Simulation summary

| crystal | method | second-order elastic constant C$_{33}$ [GPa] | second-order elastic constant C$_{44}$ [GPa] | second-order elastic constant C$_{66}$ [GPa] |
|---|---|---|---|---|
| Th3P4-type La$_{3}$S$_{4}$ | rev-vdW-DF2 | 130 | 33.9 | 33.9 |
| rock-salt BaSe | DFT (PBEsol) | 93.6 | 15.4 | 15.4 |